An O atom (bonded to 2 In, 1 Ga and 1 Zn; 2.70 Å from the defect) at an O vacancy holding one H (charge -1; as H on metal; the missing O was bonded to 2 Ga and 2 Zn; nearest metals Zn at 1.3 Å, Zn at 1.6 Å, Ga at 2.3 Å, In at 2.8 Å and Ga at 3.2 Å) in amorphous InGaZnO4 (cooled at 3 K/ps) was studied in r²SCAN (remark: such values missed their lab check; a learned potential made the glass; it may ionize in a larger cell; metals trap two of the electrons, and in HSE06 such forms are almost never as stable as charge +1), where its quadrupole coupling C_Q of ¹⁷O equals 3.71 MHz and its field-gradient asymmetry η equals 0.05.